Compound  Space group  Case  Theory  net spin moment [μB/atom]
RuRhCo2  Cmmm, #65  (001) biaxial strain, ε = +0.8%  RPBE  0.54